Computed values

- Cu2RaO3 (Cmmm): r²SCAN+U (remark: without scattering by spins) lattice thermal conductivity along the a axis at 300 K from the Boltzmann transport equation with r2SCAN+U 8.01 W m-1 K-1, r2SCAN+U phonon thermal conductivity in the b direction at 300 K from the Boltzmann transport equation 6.62 W m-1 K-1, phonon thermal conductivity in the c direction at 300 K from the BTE with r2SCAN+U force constants 3.38 W m-1 K-1, largest eigenvalue of κ_lat (r2SCAN+U, phonon BTE, T = 300 K) 8.01 W m-1 K-1, directionally averaged isotopically pure lattice thermal conductivity κ_lat at 300 K from the Boltzmann transport equation with r²SCAN+U 6.03 W m-1 K-1
- PtMgSr (Pnma): r2SCAN volume 24.0 A^3/atom
- MgIn2Te4 (I-4): HSE06 calculated band-gap energy 2.05 eV
- AlSc3C4 (Cm): r2SCAN calculated band-gap energy 0.00 eV
- La2WO6 (Pmn21): HSE06 calculated lowest direct bandgap 4.36 eV
- GaTi2N (P63/mmc), gap: HSE06, wavelength: 248, period: 100, width: 30, height: 150: PBEsol, with independent particles film refractive index at 248 nm 2.54, film extinction coefficient at 248 nm 2.64
- Y4HgTe3 (Cmmm): r²SCAN+rVV10 width of the spectral range with hyperbolic behavior 0.00 eV, metric chroma (C*) 6, L* value 64, a* 4, CIE b* 5, minimum plasma energy over polarizations 2.35 eV
- ZnCd2MgSe4 (I-42m), temperature: 300: Boltzmann equation in r²SCAN+rVV10 average κL at 300 K (BTE, r2SCAN) 5.79 W m-1 K-1, r2SCAN BTE phonon thermal conductivity κph in the direction of poorest heat conduction at 300 K 5.22 W m-1 K-1, ratio of maximum to minimum directional lattice thermal conductivity at 300 K from the Boltzmann transport equation with the r2SCAN functional 1.17, average phonon linewidth-to-frequency ratio at 300 K from the Boltzmann transport equation with r2SCAN 1.50 %, wave-like tunneling fraction of the lattice thermal conductivity at 300 K from the Boltzmann transport equation with r2SCAN 2.00 %
- Hg2SiF5 (P21/m): r²SCAN+rVV10 net magnetization 0.00 μ_B/atom
- NiMo2B2 (Immm): r²SCAN with the coupling to phonons Sommerfeld coefficient γ (r2SCAN, SOC-corrected where applicable) 4.76 mJ/(mol K²)
- ThTe2I2 (C2/m): HSE06 calculated lowest direct bandgap 1.33 eV, calculated E_gap with SO coupling 1.14 eV
- wolframite WNiO4: HSE06 electronic part of the relative permittivity (εel) 4.88, frequency of the lowest-lying optic mode at the zone centre 96 1/cm, highest zone-centre phonon wavenumber with the longitudinal-optical (LO) correction 923 1/cm, largest principal value of Z*(W) 7.87 e, greatest of the three principal refractive indices 2.28
- TiO2 (P21/m): HSE06 calculated band-gap energy 4.04 eV; vs experiment: TiO2 (phase not stated): band gap = 3.2 eV (bulk)
- BeZn3S4 (I-42m): r²SCAN+rVV10 net magnetization 0.00 μ_B/atom
- Nb3As (P42/n): r2SCAN rigidity modulus 68 GPa, elastic modulus (E) 182 GPa
- ZrHf4N5 (R3m): r2SCAN calculated band-gap energy 0.00 eV
- In2CaP2 (P63/mmc): G₀W₀@r²SCAN, with spin-orbit coupling where it matters, at 300 K m*_DOS (holes, G0W0) 0.46 m_e
- Ga4Co5Fe (R-3m): r2SCAN net magnetization 0.00 μ_B/atom
- Cu2ThSi2 (I4/mmm): r2SCAN intermediate-to-maximum principal plasma frequency ratio 1, α_sol (flat surface) 46 %, light transmittance τv of a layer of thickness 10 nm under daylight illumination 21 %, localised surface plasmon Q factor (−ε1/ε2) for 633 nm light 0.00, reflectivity R(λ = 633 nm) 49 %, absolute reflectance anisotropy between polarizations at 633 nm 13 points
- In3CuSb2Te2 (P-4m2): Boltzmann equation in r²SCAN+rVV10 wave-like tunneling fraction of the lattice thermal conductivity at 300 K from the Boltzmann transport equation with r2SCAN 1.07 %, ratio of maximum to minimum directional lattice thermal conductivity at 300 K from the Boltzmann transport equation with the r2SCAN functional 1.29, lattice thermal conductivity along the least conductive direction at 300 K (dispersion-corrected r2SCAN) 5.83 W m-1 K-1, average phonon linewidth-to-frequency ratio at 300 K from the Boltzmann transport equation with r2SCAN 1.36 %, average κL at 300 K (BTE, r2SCAN) 6.97 W m-1 K-1
- FeSmSrO4 (I4mm): HSE06 calculated density 6.54 g cm⁻³, decomposition energy (negative if stable) 52 meV per atom
- Ca3Ga3TaSi2O14 (P321): TASK TASK-calculated energy separation between the lowest direct gap and the fundamental gap 0.10 eV
- Pd3Nb2Se8 (Pbam): r2SCAN volume 23.4 A^3/atom
- MnCuO2 (C2/m): Boltzmann equation in r²SCAN+U (remark: without scattering by spins) ratio of maximum to minimum directional lattice thermal conductivity at 300 K from the Boltzmann transport equation with r2SCAN+U 3.00, smallest principal value of the lattice thermal conductivity tensor at 300 K from the Boltzmann transport equation with r²SCAN+U 10.38 W m-1 K-1, average lattice thermal conductivity at 300 K from the Boltzmann transport equation with r2SCAN+U 23.48 W m-1 K-1, mean phonon thermal conductivity κph at 300 K and 50 nm grain size calculated using r2SCAN with a Hubbard U correction 10.2 W m-1 K-1